First-principles data

Task: estimate the r²SCAN result for interstitial C at the Σ5 (310)[001] symmetric tilt grain boundary in CsCl-type RuAl (most stable interstitial site, one solute atom per 0.84 nm²) (remark: not checked against measurements).
Answer: ΔE_seg (bulk interstitial reference in RuAl, negative = segregation favored) -0.82 eV